Calculated properties

r²SCAN+rVV10 gives a surface Al atom (bonded to F and 4 O, and to F of the adsorbate; 3.3 Å below the adsorbate-free surface's top heavy atom) beside intact adsorbed BF3 on am-Al2O3 with a surface F concentration of 7.2 at./nm² (areal coverage of 0.90 per square nanometer) (remark: one small patch, and a learned potential made the glass; the surface is metastable, as it has a lower form; a bond of the surface opens) a d_Al-F of 1.79 Å, a minimum bond distance r_min(Al–O) of 1.80 Å, a longest Al–O bond of 2.02 Å and an Al–F(ads) bond length of 1.96 Å.